Formula & Symmetry & Method & Result & measured \\
\hline
Ba3Au4Se4F2 & Fmmm & hybrid DFT (HSE06) & theoretical minimum vertical gap between the valence and conduction bands 1.75 eV & - \\
NaLiSiF6 & P321 & DFT (r2SCAN) & mass density 2.87 g/cm3; formation energy ΔE$_{cp}$ relative to the most competing phases 1 meV per atom; cohesive energy 4.76 eV atom⁻¹ & - \\
Cu$_2$GdKAs$_2$ & P$\bar{3}$m1 & DFT (r2SCAN) & highest magnetic moment on any atom 7.05 μ_B; net magnetization 0.62 T; magnitude of the spin polarisation P at the Fermi energy 63 %; magnetic energy difference ΔE = E$_{other}$ − E$_{FM}$ (lowest-energy other order) 0.0 meV per magnetic atom & - \\
AgPO3 & I-4 & DFT-PBE & enthalpy of formation -1.51 eV atom⁻¹ & - \\
Tc$_3$Mn$_2$O$_8$ & C2/m & r2SCAN+U & enthalpy of formation -1.84 eV atom⁻¹ & - \\
ScPd6Al & Fm-3m & DFT (r2SCAN) & enthalpy of formation -0.73 eV atom⁻¹ & - \\
SnSc$_3$ & Pm$\bar{3}$m & DFT (r2SCAN) & total magnetic moment per atom 0.67 μB/atom & - \\
Na2AlBO4 & I-4 & DFT (r2SCAN) & volume per atom 10.3 A^3/atom & - \\
Pt2HgPo3 & P-3m1 & r2SCAN+rVV10 & mass density 12.70 g/cm3; formation energy ΔE$_{cp}$ relative to the most competing phases 8 meV per atom; cohesive energy 3.63 eV atom⁻¹; total density of states (TDOS) at E$_F$ 0.22 per eV per atom & - \\
scacchite (MnCl2) & R-3m & r2SCAN+rVV10 & total magnetic moment per atom 0.00 μB/atom & - \\
NiY$_2$Ge$_2$ & C2/m & DFT-PBEsol & total magnetic moment per atom 0.00 μB/atom & - \\
Zn$_2$Tb & Imma & DFT-PBE & shear modulus G 34.5 GPa; Young's modulus E 88 GPa & - \\
CrBiBa$_3$O$_3$ & P6$_3$/m & DFT (r2SCAN) & enthalpy of formation -2.31 eV atom⁻¹ & - \\
Sn$_2$InKS$_6$ & Cm & r2SCAN+rVV10 & mass density 3.53 g/cm3; formation energy ΔE$_{cp}$ relative to the most competing phases 1 meV per atom; cohesive energy 3.69 eV atom⁻¹ & Sn2InKS6 (trigonal, R-3m): density 3.498 g/cm³ (X-ray density) \\
K2PdBr3Cl & Amm2 & hybrid DFT (HSE06) & theoretical minimum vertical gap between the valence and conduction bands 2.52 eV & - \\
barium antimonate (BaSb$_2$O$_6$) & P6$_3$/mcm & r2SCANh & theoretical minimum vertical gap between the valence and conduction bands 5.04 eV; mass density 5.62 g/cm3; formation energy ΔE$_{cp}$ relative to the most competing phases -159 meV per atom & - \\